Computed values

* TiN in Fm-3m, dissolved Ir, rich limits set by the pure elements or spontaneous vacancies, ignoring other compounds: optB86b-vdW on r2SCAN geometries (remark: the same calculation in r2SCAN missed its lab check) equilibrium activation energy for diffusion by the Ti vacancy mechanism, relative to its most stable site (Ti-rich limit) 6.75 eV, activation energy for N-vacancy-mediated diffusion at equilibrium under Ti-rich conditions, referenced to the most stable site 3.11 eV, activation energy for Ti-vacancy-mediated diffusion at equilibrium under N-rich conditions, referenced to the most stable site 3.39 eV, equilibrium activation energy for diffusion by the N vacancy mechanism, relative to its most stable site (N-rich limit) 9.81 eV